Simulation summary

LaHfNbO6 (P-31c) by HSE06 hybrid DFT => calculated band gap 5.41 eV
CaHfP (P4/nmm) by r2SCAN+rVV10 => calculated band gap 0.00 eV
ScAgAl (P-6m2) by DFT (PBEsol) => calculated band gap 0.00 eV
hexagonal Si2Y, +3.6% uniaxial deformation along [1-100] by HISS => calculated band gap 0.00 eV; vs observed: unstrained Si2Y (phase not stated): band gap 0 eV (metallic, no gap)
hexagonal CrO2Sn (P63/mmc), (11-20) biaxial strain, ε = -0.75% by DFT (PBEsol) => calculated band gap 0.00 eV
hexagonal BaCdSn (P63/mmc) by r2SCAN meta-GGA => calculated band gap 0.00 eV
TaWTi (Amm2), on the lattice of TaWMo by r2SCAN+SOC => calculated band gap 0.00 eV
kesterite-type Cu2GeTe4Zn, (001) biaxial strain, ε = -1.5% by HSE06 hybrid DFT => calculated band gap 0.69 eV
cubic NbO (Pm-3m), under 2.5 GPa pressure by DFT (PBEsol) => calculated band gap 0.00 eV; vs observed: NbO (NaCl type, Pm-3m) at ambient pressure: band gap 0 eV (a metal, no gap)
orthorhombic As8Cd3Mg (C222) by B1WC => calculated band gap 1.31 eV
tetragonal NbTa2W5 (I4/mmm) by HSE06 hybrid DFT => calculated band gap 0.00 eV
Mg2TiO4 (C2/m) by HSE06 hybrid DFT => calculated band gap 4.33 eV
monoclinic Li2SiTe3 (Cc) by HSE06 hybrid DFT => calculated band gap 2.28 eV
tetragonal CaGeSe4Tl2 (I-42m), fixed CaTl2SiSe4 cell by HSE06 hybrid DFT => calculated band gap 1.35 eV
orthorhombic Cu2S4SiZn (Pmn21), under 2.5 GPa pressure by mTASK => calculated band gap 2.82 eV; vs observed: Cu2S4SiZn (orthorhombic, wurtzite-derived, Pmn21) at ambient pressure: band gap 3.25 eV
orthorhombic BaO6Ta2 (Pbam) by HISS => calculated band gap 5.22 eV; vs observed: BaO6Ta2 (orthorhombic): band gap 4.1 eV
ZrSi2C3 (Imm2), +3% uniaxial strain along [010], other dimensions held by HSE06 hybrid DFT => calculated band gap 1.15 eV
orthorhombic Al2GaSb3 (Cmc21) by B3LYP => calculated band gap 1.57 eV
orthorhombic HfO4Pb (Pmmm), fixed HfSnO4 cell by DSH => calculated band gap 3.54 eV
tetragonal BeH2 (I-42d), -1.2% uniaxial deformation along [100] by QSGW => calculated band gap 8.21 eV
tetragonal CuRu2 (I4/mmm) by HISS => calculated band gap 0.00 eV
ScZr2N3 (C2/m) by HSE06 hybrid DFT => calculated band gap 0.00 eV
orthorhombic Cu2O3Sr (Cmmm), under 5 GPa pressure by DFT (PBEsol) => calculated band gap 0.00 eV
HgS (Pmmn), on the lattice of HgSe by r2SCAN meta-GGA => calculated band gap 0.43 eV; vs observed: unstrained HgS (phase not stated): band gap 2.0 eV (pigment vermilion)
tetragonal AgAuIr2Sn8 (I4/mmm) by r2SCAN+SOC => calculated band gap 0.00 eV
tetragonal AuBaGe2Zn (I4mm) by HSE06 hybrid DFT => calculated band gap 0.00 eV
L10 PtV, (100) biaxial strain, ε = +1.5% by HSE06 hybrid DFT => calculated band gap 0.00 eV
hexagonal F6InThTl (P-6), (0001) biaxial strain, ε = +1.5% by DD-PBE0 => calculated band gap 4.40 eV
tetragonal Cl2CrO2Sr2 (I4/mmm), fixed Sr2CoO2Cl2 cell by DFT (PBEsol) => calculated band gap 0.30 eV
chalcopyrite N2SnZn, under 5 GPa pressure by evGW0@r2SCAN => calculated band gap 1.10 eV
orthorhombic In3Ni2 (Immm) by HSE06 hybrid DFT => calculated band gap 0.00 eV
Ca2Pt3Si (R-3m) by HISS => calculated band gap 0.00 eV